Crystal & Symmetry & System & Functional & Remark & Defect concentration at which κ$_{latt}$(300 K) is 10% below its defect-free value [cm^-3] & Defect concentration at which κ$_{latt}$(300 K) is 50% below its defect-free value [cm^-3] \\
\hline
3C-carborundum & F-43m & Y$_{C}$, Y relaxes away from the ideal site, net defect charge +3, phonon scattering by carriers not included & PBEsol (partly with r²SCAN force constants) + T-matrix and Boltzmann transport & the same calculation in r2SCAN missed its lab check on dopants that give free carriers; the defect's scattering is probably a little low; may not be converged in the phonon mesh; from a small supercell, whose images affect the defect strongly & 1.7e+18 & 2.6e+19 \\